{"compound": "SiO2 (amorphous, dried, strained and exposed Si, free OH: 1.4/nm²)", "system": "surface O atom (bonded to Cl of the adsorbate; 1.3 Å above the adsorbate-free surface's top heavy atom) beside reacted ClF3 (split into ClFO (with O from the slab, with no bond to the surface) and 2 × F (on Si)), coverage 0.69 per nm²", "method": "r2SCAN ΔSCF on r2SCAN+rVV10 geometries", "remark": "its lab check passed, but had no case like this; one small patch, and a learned potential made the glass; the surface is metastable, as it has a lower form; other products may be lower; less sure, as electrons probably drifted into a level that the hole pulls down", "BE(O 1s) relative to E_vac of the surface prior to adsorption (single-line experimental calibration) [eV]": 539.78, "ΔEB(O 1s) relative to the substrate line [eV]": 1.61, "O 1s final-state shift vs. the substrate line [eV]": -0.06}